First-principles data

## PtCo3Pd in Imm2, keeping the FeCo3Pd lattice
SCAN+rVV10 results
net spin moment: 1.28 μ_B/atom

## Ta2TiWCo8 in P-4m2
r²SCAN results
net spin moment: 1.02 μ_B/atom

## Sr2VO4 in I4/mmm, on the lattice of Sr2SiO4
LDA results
net spin moment: 0.11 μ_B/atom

## CrAu3 in Pm-3m, +2% biaxial strain in the (001) plane
LDA results
net spin moment: 1.10 μ_B/atom

## Cd2MnPN4 in Amm2, keeping the Zn2MnPN4 lattice
HISS results
net spin moment: 0.00 μ_B/atom

## MgTi3Co4 in R-3m
GGA-PBEsol results
net spin moment: 0.22 μ_B/atom

## Cr4Zn2CAs in P-3m1
HSE results
remark: doubtful: the cell isn't fully relaxed
net spin moment: 1.79 μ_B/atom

## NiAu2 in C2/m, at a pressure of 16 GPa
GGA-PBEsol results
net spin moment: 0.06 μ_B/atom